First-principles data

HfTi4Al2C3 [R3m], Nb substituting for Hf, 1 in 4 by MACE-MPA-0 (machine-learned potential) -> substitution energy E_sub -0.10 eV
In4MgPt [I4/mcm], Co_Pt defect, 1 in every 4 substituted by r2SCAN meta-GGA (remark: doubtful) -> substitution energy E_sub 2.34 eV
WPd3Cu2 [P4/mmm], V substituting for W, 1 in 4 by PET-OMat-S (machine-learned potential) -> substitution energy E_sub -0.51 eV
cubic rubidium cadmium fluoride, In_Cd defect, 1 in every 7 substituted by SCAN (remark: doubtful: it includes the strain energy of another functional's geometry) -> substitution energy E_sub 0.51 eV
LaMgSn [P6_3/mmc], Bi_Sn defect, 1 in every 12 substituted by HSE06 hybrid DFT (remark: doubtful: it includes the strain energy of another functional's geometry) -> substitution energy E_sub -0.17 eV
BiRhS2 [R-3m], O_S defect, 1 in every 14 substituted by HSE06 hybrid DFT -> substitution energy E_sub 0.01 eV
LaAgMo2O8 [I-4], Cu substituting for Ag, 1 in 4 by DFT (PBEsol) -> substitution energy E_sub 0.43 eV
CN4NbTa4 [P3m1], Sb_Nb defect, 1 in every 4 substituted by DFT-LDA (remark: doubtful: it includes the strain energy of another functional's geometry) -> substitution energy E_sub 5.02 eV
CN2O2Yb2 [P-3m1], Se_N defect, 1 in every 8 substituted by r2SCAN meta-GGA (remark: doubtful) -> substitution energy E_sub 1.24 eV
Pd3RuSc4 [P4/mmm], Ni_Ru defect, 1 in every 4 substituted by HSE06 hybrid DFT -> substitution energy E_sub 0.92 eV
C4Nb2TaV [R-3m], B_C defect (next to 3 Nb and 3 Ta), 1 in every 16 substituted by r2SCAN+SOC -> substitution energy E_sub 0.11 eV
GePdPt [P31m], Al_Ge defect (next to 6 Pd and 3 Pt), 1 in every 9 substituted by PET-OMat-S (machine-learned potential) -> substitution energy E_sub -0.98 eV
Al4GaIn3P8 [P3m1], Ge_Al defect (site 2 of 4), 1 in every 12 substituted by mBEEF (remark: doubtful: it includes the strain energy of another functional's geometry) -> substitution energy E_sub 2.29 eV
InNi2O4 [I4_1/amd], H_O defect, 1 in every 16 substituted by DFT (PBEsol) -> substitution energy E_sub 2.55 eV
Ca2PdSi3Zn4 [P-4m2], In_Zn defect (site 1 of 3), 1 in every 12 substituted by DFT (PBEsol) (remark: doubtful: it relaxed to a cell whose proportions differ from the given one's by over 8%) -> substitution energy E_sub 0.77 eV
AlHfPd5 [P4/mmm], Cd_Pd defect (12-fold site), 1 in every 20 substituted by DFT (PBEsol) -> substitution energy E_sub 0.92 eV